Simulation summary

At the Meep, on r2SCAN level, orthorhombic Ga4BiSb3 [Pmn2_1, no. 31] shows a polarization extinction ratio (PER) of the wire grid at 365 nm of 40.8 dB and a transmission of the wire grid at 365 nm of 64 %.

According to r2SCAN, tetragonal V2Mo [I4/mmm, no. 139] has a volume per atom of 13.9 A^3/atom.

According to r2SCAN+D4, the trigonal PtGa2V2Te7(0001) surface [P3m1, no. 156] (alternative slab cut) has a surface energy γ of 0.13 J/m^2.

At the r2SCAN+rVV10 level, Sb2SeS2 [Pnma] shows a volume per atom of 25.4 A^3/atom.